Simulation summary

SrAu2 (#191) by PBE → DOS within ~0.2 eV of EF 0.323 states/eV per atom, mean Fermi velocity ⟨vF⟩ 8.112 10⁵ m/s
Sn2SeTe(11-20) surface (#166), 4.3 Å thick by PBEsol → mean NN distance 2.793 Å, slab thickness d between the centres of the outermost atoms 2.082 Å, shortest nearest-neighbor distance 2.741 Å
Mo5Se7Te3 (Cm), sheet, 1 layer by rev-vdW-DF2 (remark: doubtful) → electron affinity χ 4.08 eV
Ga6As3PSb2 (#1) by r²SCAN+D3(BJ) (remark: doubtful: it includes the strain energy of another functional's geometry) → ΔH_mix relative to Ga3As2Sb (Imm2) and Ga3P2Sb (Imm2) 1.264 meV/atom